DFT results

bare m-ZrO₂(1̄11) surface, ordered monolayer of the carboxylic acid C13H10O2 (R-COOH → RCOO* + H*, R = biphenyl-4-yl, H* on a surface anion), 4.51 × 10¹⁴ molecules/cm², 2 per cell by optB88-vdW on rev-vdW-DF2 geometries (remark: not checked against measurements) => SAM formation energy per molecule vs the unfunctionalized surface and gas-phase precursor (negative if exothermic) -2.94 eV
bare CoSi2(111), ending in a Si-Co-Si trilayer, ordered monolayer of the amine C18H39N (R-NH2 → RNH2*, R = octadecyl), 5.47 × 10¹⁴ molecules/cm², 2 per cell by r2SCAN+rVV10 on rev-vdW-DF2 geometries (remark: not checked against measurements; not every molecule is bonded to the surface) => SAM formation energy per molecule vs the unfunctionalized surface and gas-phase precursor (negative if exothermic) -1.17 eV
clean Mo(110), ordered monolayer of the phosphonic acid C11H26NO3P (R-PO(OH)2 → RPO3H* + ½ H2, R = 11-aminoundecyl), 4.09 × 10¹⁴ molecules/cm², 2 per cell by r2SCAN+rVV10 on rev-vdW-DF2 geometries (remark: not checked against measurements) => SAM formation energy per molecule vs the unfunctionalized surface and gas-phase precursor (negative if exothermic) -3.89 eV, work function of the surface without the monolayer 4.77 eV
clean AlN(101̄0), ordered monolayer of the phosphonic acid C4H11O3P (R-PO(OH)2 → RPO3H* + H*, R = butyl, H* on a surface anion), 3.24 × 10¹⁴ molecules/cm², 1 per cell by rev-vdW-DF2 (remark: not checked against measurements; protons moved, so the layer isn't quite the equation's product) => SAM formation energy per molecule vs the unfunctionalized surface and gas-phase precursor (negative if exothermic) -6.76 eV, areal reaction energy ΔE/A (uncoated surface and gas as reference, ΔE < 0 favorable) -21.9 eV/nm²
clean Al(111), ordered monolayer of the phosphonic acid C8H19O3P (R-PO(OH)2 → RPO3H* + ½ H2, R = octyl), 4.15 × 10¹⁴ molecules/cm², 2 per cell by r2SCAN+rVV10 on rev-vdW-DF2 geometries (remark: not checked against measurements; a thicker slab binds a little more weakly) => SAM formation energy per molecule vs the unfunctionalized surface and gas-phase precursor (negative if exothermic) -3.06 eV
clean W(110), ordered monolayer of C6H6O (R-OH → RO* + ½ H2, R = phenyl), 4.72 × 10¹⁴ molecules/cm², 2 per cell by optB88-vdW on rev-vdW-DF2 geometries (remark: not checked against measurements; a ring has leant over, and binds through its carbons) => SAM formation energy per molecule vs the unfunctionalized surface and gas-phase precursor (negative if exothermic) -2.07 eV
bare Ag(111), ordered monolayer of the phosphonic acid C2H7O3P (R-PO(OH)2 → RPO3H* + ½ H2, R = ethyl), 4.63 molecules per nm², 1 per cell by optB88-vdW on rev-vdW-DF2 geometries (remark: not checked against measurements) => SAM formation energy per molecule vs the unfunctionalized surface and gas-phase precursor (negative if exothermic) -1.36 eV
anatase-type TiO₂ with a clean exposed (101) plane, ordered monolayer of the phosphonic acid C11H26NO3P (R-PO(OH)2 → RPO3H* + H*, R = 11-aminoundecyl, H* on a surface anion), 3.45 × 10¹⁴ molecules/cm², 2 per cell by BEEF-vdW on rev-vdW-DF2 geometries (remark: not checked against measurements) => SAM formation energy per molecule vs the unfunctionalized surface and gas-phase precursor (negative if exothermic) -2.40 eV
clean GaN(101̄0), ordered monolayer of the phosphonic acid C11H23O3P (R-PO(OH)2 → RPO3H* + H*, R = undec-10-enyl, H* on a surface anion), 2.43 × 10¹⁴ molecules/cm², 2 per cell by rev-vdW-DF2 (remark: not checked against measurements; protons moved, so the layer isn't quite the equation's product) => SAM formation energy per molecule vs the unfunctionalized surface and gas-phase precursor (negative if exothermic) -5.81 eV, areal reaction energy ΔE/A (uncoated surface and gas as reference, ΔE < 0 favorable) -14.1 eV/nm²
Si(111), with one OH on each top Si atom, ordered monolayer of the aminosilane C14H16F17NSi (O-H* + R-SiMe2(NMe2) → O-SiMe2R* + HNMe2, R = 1H,1H,2H,2H-perfluorodecyl), 3.13 × 10¹⁴ molecules/cm², 2 per cell by optB88-vdW on rev-vdW-DF2 geometries (remark: not checked against measurements) => SAM formation energy per molecule vs the unfunctionalized surface and gas-phase precursor (negative if exothermic) -1.56 eV
unpassivated (010) face of β-Ga₂O₃, ordered monolayer of the thiol C12H26S (R-SH → RS* + H*, R = dodecyl, H* on a surface anion), 2.91 × 10¹⁴ molecules/cm², 2 per cell by r2SCAN+rVV10 on rev-vdW-DF2 geometries (remark: not checked against measurements; the uncoated surface has a lower, rebuilt form) => SAM formation energy per molecule vs the unfunctionalized surface and gas-phase precursor (negative if exothermic) -3.44 eV
clean Ni(111), ordered monolayer of the alkyne C10H18 (R-C≡CH → RCC* + ½ H2, R = octyl), 4.81 × 10¹⁴ molecules/cm², 1 per cell by BEEF-vdW on rev-vdW-DF2 geometries (remark: not checked against measurements) => SAM formation energy per molecule vs the unfunctionalized surface and gas-phase precursor (negative if exothermic) -1.74 eV, work function of the surface without the monolayer 5.27 eV
bare Ta(110), ordered monolayer of the phosphonic acid C6H6F9O3P (R-PO(OH)2 → RPO3H* + ½ H2, R = 1H,1H,2H,2H-perfluorohexyl), 3.26 molecules per nm², 1 per cell by r2SCAN+rVV10 on rev-vdW-DF2 geometries (remark: not checked against measurements) => SAM formation energy per molecule vs the unfunctionalized surface and gas-phase precursor (negative if exothermic) -3.89 eV, work function of the surface without the monolayer 4.99 eV
clean wz-ZnO(101̄0) surface, ordered monolayer of the carboxylic acid C9H18O2 (R-COOH → RCOO* + H*, R = octyl, H* on a surface anion), 3.98 × 10¹⁴ molecules/cm², 2 per cell by r2SCAN+rVV10 on rev-vdW-DF2 geometries (remark: not checked against measurements) => SAM formation energy per molecule vs the unfunctionalized surface and gas-phase precursor (negative if exothermic) -2.80 eV
unpassivated (0001) face of hexagonal La₂O₃, ordered monolayer of the sulfonic acid C10H5F17O3S (R-SO3H → RSO3* + H*, R = 1H,1H,2H,2H-perfluorodecyl, H* on a surface anion), 2.49 × 10¹⁴ molecules/cm², 1 per cell by r2SCAN+rVV10 on rev-vdW-DF2 geometries (remark: not checked against measurements; includes a rearrangement of the surface) => SAM formation energy per molecule vs the unfunctionalized surface and gas-phase precursor (negative if exothermic) -3.67 eV
clean Ti(0001), ordered monolayer of the carboxylic acid C9H18O2 (R-COOH → RCOO* + ½ H2, R = octyl), 3.85 × 10¹⁴ molecules/cm², 2 per cell by rev-vdW-DF2 (remark: not checked against measurements; r2SCAN+rVV10's magnetism here may be an artefact; a carboxylate has bent over, and binds through its carbon too; without spin, though the layer may be magnetic) => SAM formation energy per molecule vs the unfunctionalized surface and gas-phase precursor (negative if exothermic) -5.51 eV, areal reaction energy ΔE/A (uncoated surface and gas as reference, ΔE < 0 favorable) -21.2 eV/nm²
clean Co(0001), ordered monolayer of the alkyne C8H6 (R-C≡CH → RCC* + ½ H2, R = phenyl), 4.76 × 10¹⁴ molecules/cm², 2 per cell by BEEF-vdW on rev-vdW-DF2 geometries (remark: not checked against measurements) => SAM formation energy per molecule vs the unfunctionalized surface and gas-phase precursor (negative if exothermic) -1.51 eV, work function of the surface without the monolayer 5.14 eV
hydroxylated rutile SnO2(110), with 4.7 terminal OH and 4.7 bridging OH per nm², ordered monolayer of the silanetriol C4H12O3Si (O-H* + R-Si(OH)3 → O-Si(OH)2R* + H2O, R = butyl), 4.66 molecules per nm², 2 per cell by r2SCAN+rVV10 on rev-vdW-DF2 geometries (remark: not checked against measurements; sensitive to the slab's thickness; the silanes aren't cross-linked; includes a rearrangement of the surface) => SAM formation energy per molecule vs the unfunctionalized surface and gas-phase precursor (negative if exothermic) -0.71 eV
bare tetragonal SrTiO3(001), SrO-ended, ordered monolayer of the amine C12H27N (R-NH2 → RNH2*, R = dodecyl), 3.3 × 10¹⁴ molecules/cm², 1 per cell by rev-vdW-DF2 (remark: not checked against measurements) => SAM formation energy per molecule vs the unfunctionalized surface and gas-phase precursor (negative if exothermic) -1.65 eV, areal reaction energy ΔE/A (uncoated surface and gas as reference, ΔE < 0 favorable) -5.4 eV/nm²
bare Pd(111), ordered monolayer of the amine C12H27N (R-NH2 → RNH2*, R = dodecyl), 5.09 molecules per nm², 1 per cell by rev-vdW-DF2 (remark: not checked against measurements; r2SCAN+rVV10's magnetism here may be an artefact) => SAM formation energy per molecule vs the unfunctionalized surface and gas-phase precursor (negative if exothermic) -1.69 eV, areal reaction energy ΔE/A (uncoated surface and gas as reference, ΔE < 0 favorable) -8.6 eV/nm², work function of the surface without the monolayer 5.60 eV
clean Au(111), ordered monolayer of the sulfonic acid C18H38O3S (R-SO3H → RSO3* + ½ H2, R = octadecyl), 4.58 × 10¹⁴ molecules/cm², 1 per cell by rev-vdW-DF2 (remark: not checked against measurements; without the herringbone reconstruction) => SAM formation energy per molecule vs the unfunctionalized surface and gas-phase precursor (negative if exothermic) -1.59 eV, areal reaction energy ΔE/A (uncoated surface and gas as reference, ΔE < 0 favorable) -7.3 eV/nm², work function of the surface without the monolayer 5.44 eV
bare TiN(100), ordered monolayer of the phosphonic acid C12H24F3O3P (R-PO(OH)2 → RPO3H* + ½ H2, R = 12,12,12-trifluorododecyl), 4.48 molecules per nm², 2 per cell by optB88-vdW on rev-vdW-DF2 geometries (remark: not checked against measurements) => SAM formation energy per molecule vs the unfunctionalized surface and gas-phase precursor (negative if exothermic) -4.66 eV
clean Ru(0001), ordered monolayer of the carboxylic acid C7H5F9O2 (R-COOH → RCOO* + ½ H2, R = 1H,1H,2H,2H-perfluorohexyl), 3.17 × 10¹⁴ molecules/cm², 2 per cell by rev-vdW-DF2 (remark: not checked against measurements) => SAM formation energy per molecule vs the unfunctionalized surface and gas-phase precursor (negative if exothermic) -1.70 eV, areal reaction energy ΔE/A (uncoated surface and gas as reference, ΔE < 0 favorable) -5.4 eV/nm², work function of the surface without the monolayer 5.33 eV
bare m-HfO₂(001) surface, ordered monolayer of the sulfonic acid C6H6O3S (R-SO3H → RSO3* + H*, R = phenyl, H* on a surface anion), 2.53 × 10¹⁴ molecules/cm², 2 per cell by optB88-vdW on rev-vdW-DF2 geometries (remark: not checked against measurements; the surface may rebuild to a lower form; includes a rearrangement of the surface) => SAM formation energy per molecule vs the unfunctionalized surface and gas-phase precursor (negative if exothermic) -3.34 eV